Computed values

* cubic Si$_{7}$C in P$\bar{4}$3m, #215, N atom occupying a Si lattice site (next to 1 C), substituted fraction x = 1/28: LDA electronic DOS in a window of about ±0.4 eV centered on the Fermi energy 0.132 states/eV per atom
* cubic SrF2 in Fm-3m: PBE unit-cell edge length a 5.863 Å, density 4.141 g/cm³, ⟨d$_{NN}$⟩ 2.539 Å, minimum interatomic distance 2.539 Å [experimental value: a = 5.8 Å (fluorite type), density = 4.2 g/cm³]
* TaMo$_{4}$, slab model of the (0001) surface, film thickness ~14 Å, {111}-oriented with respect to the parent cubic axes, Re in place of the outermost Mo: LDA vacuum work function 4.79 eV
* rocksalt NbC, (001) slab, 6.7 Å thick film: PBE ⟨d$_{NN}$⟩ 2.166 Å, distance between the top and bottom atomic planes of the slab 4.609 Å, minimum interatomic distance 2.087 Å